Simulation summary

Within Tersoff (force field), hexagonal diamond Si (P63/mmc) is found to have a bulk modulus B of 98 GPa. When Si (cubic, Fd-3m) is measured, the bulk modulus is 100 GPa.
Ge$_{2}$O$_{3}$ (#63) was studied in DFT-LDA, where its bulk modulus B equals 88 GPa.